DFT results

Compound, Symmetry, Case, Functional, Result
Hf2Nb3N4, P-3m1, on the lattice of Hf2Zr3N4, DFT-r2SCAN, average DOS within approximately ±0.2 eV of the Fermi level 0.351 states/eV per atom
Mn2Co5Pt, P4mm, -, DFT-r2SCAN, average DOS within approximately ±0.2 eV of the Fermi level 0.656 states/eV per atom; DOS spin polarization near EF -56.08 %; maximum site-projected spin moment 3.650 Bohr magnetons